DFT results

## pristine Rh(111), ordered monolayer of the phosphonic acid C8H19O3P (R-PO(OH)2 → RPO3H* + ½ H2, R = octyl), packing density 3.22 molecules/nm², 1 per supercell
optB88-vdW on rev-vdW-DF2 geometries results
remark: this kind of calculation missed its lab check; such changes were mostly too negative; noisy by about 0.05 eV
change in work function on coating: -1.40 eV

## bare rutile TiO₂(110), ordered monolayer of the sulfonic acid C18H38O3S (R-SO3H → RSO3* + H*, R = octadecyl, H* on a surface anion), packing density 5.23 molecules/nm², 2 per supercell
r2SCAN+rVV10 on rev-vdW-DF2 geometries results
remark: this kind of calculation missed its lab check; sensitive to the slab's thickness; such changes were mostly too negative; not every molecule is bonded to the surface; protons moved, so the layer isn't quite the equation's product
change in work function on coating (the step in the vacuum level, with no band bending): -0.99 eV

## bare rutile SnO2(110), ordered monolayer of the carboxylic acid C9H18O2 (R-COOH → RCOO* + H*, R = octyl, H* on a surface anion), 3.11 molecules per nm², 2 per cell
rev-vdW-DF2 results
remark: this kind of calculation missed its lab check; sensitive to the slab's thickness; such changes were mostly too negative
change in work function on coating (the step in the vacuum level, with no band bending): -1.77 eV

## pristine Pt(111), ordered monolayer of the carboxylic acid C12H24O2 (R-COOH → RCOO* + ½ H2, R = undecyl), packing density 5 molecules/nm², 1 per supercell
BEEF-vdW on rev-vdW-DF2 geometries results
remark: this kind of calculation missed its lab check; such changes were mostly too negative
change in work function on coating: -1.93 eV